According to HISS, copper interstitial close to the amorphous HfO2/amorphous InGaZn4O7 interface (1.7 Å into the amorphous InGaZn4O7 from interface 2, bonded to 4 O at charge +3, bonded to 3 O + 2 Zn at charge +1, Fermi level at the VBM of amorphous InGaZn4O7, against fcc Cu) (remark: one site in one model; includes a wider rearrangement of the stack; a hybrid's energy for a metal is a doubtful reference; not checked against measurements) has an E_form(q = +3) of -5.47 eV and an E_form(q = +1) of -1.49 eV.